DFT results

[CHGNet 0.3.0 (machine-learned potential)] rutile VO2 (100) (P4_2/mnm), 4.5 Å thick: surface energy = 0.50 J/m2
[SevenNet-0 (machine-learned potential)] tetragonal Li4RhH4 (001) (I4/m), 4.1 Å thick: surface energy = 0.46 J/m2
[PW91] orthorhombic In3PAs2 (100) (Imm2), 8.5 Å thick (remark: doubtful: it includes the strain energy of another functional's geometry): surface energy = 0.48 J/m2
[revPBE+D3(BJ)] α-AlH3 (11-20), 6.7 Å thick (remark: doubtful: it includes the strain energy of another functional's geometry): surface energy = 0.85 J/m2
[PBE] TiNbO4 (P-421m), (100) surface, 9.5 Å film: surface energy = 0.64 J/m2
[PET-OMAD-S (machine-learned potential)] orthorhombic PdNiGe2 (100) (Pmn2_1), 5.3 Å thick: surface energy = 1.36 J/m2
[SevenNet-0 (machine-learned potential)] monoclinic ScTaO4 (010) (C2/c), 5.4 Å thick: surface energy = 0.91 J/m2
[PET-OMat-S (machine-learned potential)] monoclinic TiGeSi (010) (C2/c), 8.4 Å thick: surface energy = 1.37 J/m2
[PET-OMat-S (machine-learned potential)] B2 RuAl (110) (Pm-3m), 12.6 Å thick: surface energy = 2.11 J/m2
[PBEsol] pyrite-type OsSe2 (001), 5.9 Å thick: surface energy = 1.31 J/m2
[SevenNet-0 (machine-learned potential)] tetragonal TiCrN2 (110) (P4/mmm), 4.2 Å thick: surface energy = 1.03 J/m2
[r2SCAN+rVV10] monoclinic ordered Ga0.4Al0.6Sb (100) (C2), 19.4 Å thick (remark: doubtful: it includes the strain energy of another functional's geometry): surface energy = 1.09 J/m2
[PET-OMat-S (machine-learned potential)] monoclinic ordered GaP0.5As0.5 (100) (C2/m), 13.1 Å thick: surface energy = 0.83 J/m2
[r2SCAN] tetragonal LiBGeO4 (100) (I-4), 6.8 Å thick: surface energy = 1.40 J/m2
[PBEsol] hexagonal TaPbSe2 (11-20) (P-6m2), 3.4 Å thick: surface energy = 0.90 J/m2
[MACE-MPA-0 (machine-learned potential)] tetragonal Mn2ZnAl (110) (P4/mmm), 5.7 Å thick: surface energy = 1.66 J/m2
[MACE-MPA-0 (machine-learned potential)] orthorhombic RuNiSi2 (010) (Pmn2_1), 16.4 Å thick: surface energy = 2.39 J/m2
[PET-OMat-S (machine-learned potential)] trigonal InGaAlAs3 (11-20) (P3m1), 4.1 Å thick: surface energy = 0.44 J/m2
[PBE] orthorhombic TiIrO4 (010) (Cmmm), 13.0 Å thick: surface energy = 0.79 J/m2
[PET-OMat-S (machine-learned potential)] antifluorite Li2Se (111) (Fm-3m), 13.7 Å thick: surface energy = 0.28 J/m2
[PET-OMat-S (machine-learned potential)] trigonal MgGeN2 (11-20) (P3m1), 8.0 Å thick: surface energy = 1.10 J/m2
[LDA] tetragonal MoN (101) (I4/mmm), 11.0 Å thick (remark: doubtful: it includes the strain energy of another functional's geometry): surface energy = 2.34 J/m2
[SevenNet-l3i5 (machine-learned potential)] tetragonal HfNi2Si2 (100) (I4/mmm), 3.8 Å thick: surface energy = 1.63 J/m2
[AM05] α-quartz SiO2 (P3121), (0001) surface, 10.9 Å film: surface energy = 2.43 J/m2; vs measured: SiO2 (quartz, P3121): mean surface energy = 0.78 J/m² (powder)
[LDA] orthorhombic Ni2CuSn (001) (Cmcm), 8.6 Å thick (remark: doubtful: it includes the strain energy of another functional's geometry): surface energy = 1.61 J/m2
[PBEsol] orthorhombic CaAg (001) (Cmcm), 9.1 Å thick: surface energy = 0.77 J/m2
[PBEsol] Mg5S4Te (R-3m), (11-20) surface, 7.5 Å film: surface energy = 0.74 J/m2
[PBE] M'-type YTaO4 (010), 10.8 Å thick (remark: doubtful: it includes the strain energy of another functional's geometry): surface energy = 0.59 J/m2
[PBEsol] rock-salt CaSe (Fm-3m), (001) surface, 14.7 Å film: surface energy = 0.43 J/m2
[PBEsol] tetragonal MoGeSi (110) (I4mm), 7.0 Å thick (remark: doubtful: it includes the strain energy of another functional's geometry): surface energy = 2.15 J/m2
[PBE] hexagonal Hf3As2S3 (10-10) (P-62m), 6.2 Å thick: surface energy = 1.52 J/m2
[r2SCAN] tetragonal FePt2Hg (110) (P4/mmm), 8.1 Å thick (remark: doubtful: it includes the strain energy of another functional's geometry): surface energy = 1.51 J/m2